Simulation summary

compound, symmetry, theory, result
Rb3GdF6, C2/m, DFT (r2SCAN), effective mass of holes at 5° to the bc-plane normal 16 m₀; effective hole mass along a direction tilted 5° from the c axis 39 m₀; effective hole mass parallel to b 40 m₀
C13H9BF2N2O, Cc, r2SCAN+rVV10, B/G 1.76; longitudinal sound velocity vL 3.38 km/s; speed of sound (transverse waves) 1.92 km/s; average sound velocity 2.13 km/s; Debye temperature (ΘD) 298 K; κ_min 0.88 W/(m K)
CaZnGa2, Cmcm, DFT (r2SCAN), CIELAB lightness L* 82; redness (a*) 2; colour coordinate b* -2; chroma (C*ab) 3
Sc3Te4, Cmmm, r2SCAN+rVV10, worst-axis resistivity scaling figure of merit ρ0 × λ 31.1 ×10⁻¹⁶ Ω m²
Tl5IF4, C2/m, r2SCAN+rVV10, me* (DOS) 0.59 m₀; effective density of states in the conduction band at 300 K 1.1e+19 cm^-3; energy distance from the lowest conduction band to the next 1.25 eV; effective mass of holes 1.1 m₀; effective hole mass for density of states calculations 5.4 m₀; VB effective density of states at 300 K 3.1e+20 cm^-3
NaLi2NpO4, Cm, DFT (r2SCAN), V/N 11.4 A^3/atom
NaRuO2, C2/m, hybrid DFT (HSE06), calculated Eg 0.97 eV
InSb3Te6, P2_1/m, r2SCAN+rVV10, 5s-projected electron count per Te site in the occupied bands 1.8; occupied Te 5s band centre relative to the VBM -11.10 eV; 5p-projected electron count per Te site in the occupied bands 4.3; occupied Te 5p band centre relative to the VBM -2.58 eV
USbSe, P4/nmm, r2SCAN+rVV10, principal EFG component Vzz at the Sb site -37.9 ×10²¹ V/m²; antimony electric field gradient (EFG) asymmetry parameter 0.00; magnitude of the Sb quadrupole coupling constant 497 MHz; highest-frequency Sb NQR line 149 MHz; principal EFG component Vzz at the Se site -4.95 ×10²¹ V/m²; selenium electric field gradient (EFG) asymmetry parameter 0.00
BaPd2In, R-3m, DFT (r2SCAN), interband part of Im ε(ω) at a photon energy of 3 eV 6.5; interband part of Im ε(ω) at a photon energy of 5 eV 3.9
La2ScSn2, P4/mbm, DFT (r2SCAN), magnetic moment 0.11 μB per atom
Sc3AsOS, P2_1/m, DFT (r2SCAN), R at λ = 450 nm 25 %; R at λ = 550 nm 26 %; R at λ = 633 nm 25 %; R at λ = 650 nm 26 %